Task: estimate the HSE result for rhombohedral Ge4STe3 in R3m (+1% (0001) biaxial strain, out-of-plane dimension fixed).
Answer: mean distance to the nearest neighbour 2.630 Å, shortest distance from Ge to its first shell of neighbours 2.460 Å and longest distance from Ge to its first shell of neighbours 3.227 Å

Task: estimate the HISS+SOC result for orthorhombic SrCaInN in Cmcm.
Answer: calculated band gap 0.0 eV

Q: What does mBEEF give for orthorhombic Ru3Ni5 in Cmmm?
A: The density of states within about 0.2 eV of the Fermi level is 1.383 states/eV per atom.

Task: estimate the PET-MAD-S 1.6 (machine-learned potential) result for SbGa4NAs4 in R3m.
Answer: shear modulus (Hill average) 31.59 GPa, Young's modulus (Hill average) 81.83 GPa, elastic constant C11 117.1 GPa, elastic constant C12 60.76 GPa, elastic constant C13 32.56 GPa and elastic constant C33 116.4 GPa

Task: estimate the PET-MAD-S 1.6+D3(BJ) (machine-learned potential) result for MgAg2SnTe4 in C2.
Answer: volume 33 Å³/atom

Task: estimate the LDA result for tetragonal Sr2Co2O5 in P4/mmm (remark: doubtful: it includes the strain energy of another functional's geometry).
Answer: energy of formation -2.1 eV/atom

Task: estimate the PET-OMat-S (machine-learned potential) result for monoclinic CrWNi10 in Cm.
Answer: volume 11 Å³/atom

Q: What does r²SCAN give for orthorhombic MoRuCo in Amm2 ((001)-plane biaxial strain: +1%)?
A: The lattice constant a is 4.266 Å, the lattice constant b is 2.697 Å, the lattice constant c is 13.76 Å, the density is 10.74 g/cm³, the mean distance to the nearest neighbour is 2.563 Å and the shortest distance from Mo to its first shell of neighbours is 2.548 Å.

Task: estimate the GGA-PBEsol result for CuTi4Al5 in P4/mmm (remark: without LO-TO splitting).
Answer: top optical phonon 312 cm-1

Task: estimate the PET-OMat-S (machine-learned potential) result for cubic RuNi3 in Pm-3m (cell parameters taken from RuPd3).
Answer: bulk modulus 46 GPa

Q: What does LDA give for tetragonal Li2MnGeSe4 in I-42m (remark: doubtful: it includes the strain energy of another functional's geometry)?
A: The energy of formation is -0.6 eV/atom.

Q: What does SCAN give for orthorhombic PdSiSe in Pca21 (cell parameters taken from PdSiS)?
A: The calculated band gap is 0.5 eV.

Task: estimate the evGW0@r2SCAN result for monoclinic NaGaCl3Br in Cm (ε_[010] = -3.6%, uniaxial).
Answer: calculated band gap 7.3 eV

Task: estimate the PET-OMat-S (machine-learned potential) result for L10 FeNi2Ga.
Answer: energy of formation -0.2 eV/atom

Task: estimate the GGA-PBEsol result for tetragonal BaSrCa2P2O in I4mm.
Answer: elastic Debye temperature 362.4 K

Task: estimate the r²SCAN result for monoclinic MnRh2Se4 in C2/m.
Answer: mean distance from the Mn site to its 8 nearest neighbours 2.723 Å